{"compound": "rock-salt MgO", "system": "magnesium vacancy complexed with nitrogen on the oxygen site, q = -1, S = 1, near-C2v point group", "method": "r2SCAN on HSE06 geometries", "total net spin on magnesium atoms [electrons]": 0.06, "total net spin on nitrogen atoms [electrons]": 1.57, "total net spin on oxygen atoms [electrons]": 0.38}